DFT results

With r²SCAN on r²SCAN+rVV10 geometries, we obtain for reacted TiI4 (split into I3Ti (on Co and Si) and I (on Co and Si)) on bare CoSi2(111), ending in a Si-Co-Si trilayer (coverage 0.91 per nm²) (remark: other products may be lower) a work function of the adsorbate-covered surface of 4.95 eV.